First-principles data

ωB97M-V//ωB97X-D3(BJ) predicts that the formation of the Fe(CO)₄⁺/F⁻ ion pair in electron collisions with free FeF(CO)₄ molecules (remark: not checked against measurements; a ground state's spin is unsure) has a thermochemical onset at 0 K of 7.59 eV. PBE0-D3(BJ)//ωB97X-D3(BJ) predicts that the gas-phase dissociative ionization e⁻ + PdCl2(PMe3) → PdCl(PMe3) + Cl⁺ + 2 e⁻ (remark: not checked against measurements) has a thermochemical onset at 0 K of 16.27 eV. CCSD(T)//ωB97X-D3(BJ) gives the gas-phase dissociative ionization e⁻ + IrMe2 → IrMe⁺ + CH3 + 2 e⁻ (remark: not checked against measurements) a thermochemical onset at 0 K of 10.94 eV. ωB97M-V//ωB97X-D3(BJ) predicts that the gas-phase dissociative ionization e⁻ + Mo(NtBu)F2 → MoF2 + NtBu⁺ (rearranged) + 2 e⁻ (remark: not checked against measurements) has a thermochemical onset at 0 K of 10.78 eV. r²SCAN-D4//ωB97X-D3(BJ) gives the gas-phase dissociative ionization e⁻ + GeCl2(NHMe2) → GeCl2 + HNMe2⁺ + 2 e⁻ (remark: not checked against measurements) a thermochemical onset at 0 K of 9.13 eV. CCSD(T)//ωB97X-D3(BJ) predicts that the gas-phase dissociative ionization e⁻ + As(tBu)Cl2 → As(tBu)Cl + Cl⁺ + 2 e⁻ (remark: not checked against measurements) has a thermochemical onset at 0 K of 16.23 eV. B2GP-PLYP-D3(BJ)//ωB97X-D3(BJ) gives the gas-phase dissociative electron attachment e⁻ + Rh(Me-amd)(C2H4) → Rh(Me-amd)⁻ + C2H4 (Me-amd: N,N'-dimethylacetamidinato) (remark: not checked against measurements; a ground state's spin is unsure) a thermochemical onset at 0 K of 1.88 eV. B2GP-PLYP-D3(BJ)//ωB97X-D3(BJ) gives the gas-phase dissociative electron attachment e⁻ + Pd(PF3)3 → Pd(PF3)2 + PF3⁻ (remark: not checked against measurements) a thermochemical onset at 0 K of 1.45 eV.